First-principles data

PET-OMat-S (machine-learned potential) run on IrPtPd4Ge8 (space group P-1) finished: compression modulus = 114 GPa
r²SCAN run on AgZnGa (space group P3m1) finished: compression modulus = 86 GPa
MACE-MPA-0 (machine-learned potential) run on ScCo2ZnGe2 (space group P-3m1, No. 164) finished: compression modulus = 112 GPa
PET-OMAD-S (machine-learned potential) run on Ba5RhAu2 (space group Pbam, No. 55) finished: compression modulus = 23 GPa
HSE run on ordered Zr0.5Ti1.5Mn (space group P4/mmm, No. 123) finished: compression modulus = 142 GPa
GGA-PBEsol run on Hf2Mn3Fe (space group P63/mmc, No. 194) finished: compression modulus = 176 GPa
MACE-MPA-0 (machine-learned potential) run on ordered Ag2Zn0.5Cd0.5AlTe4 (space group C2, No. 5) finished: compression modulus = 38 GPa
Stillinger-Weber (force field) run on ordered Hg0.2Zn0.8S0.6Se0.4 (space group Imm2, No. 44) finished: compression modulus = 76 GPa
r²SCAN run on Pt5Ni7 (space group C2/m) finished: compression modulus = 221 GPa
PET-MAD-S 1.6 (machine-learned potential) run on SrAu2SnS4 (space group I222) finished: compression modulus = 28 GPa
GGA-PBEsol run on Mn4Pt2CuAg (space group C222) (remark: not the ground state) finished: compression modulus = 149 GPa
HSE run on YCuSTe (space group P21/c) finished: compression modulus = 66 GPa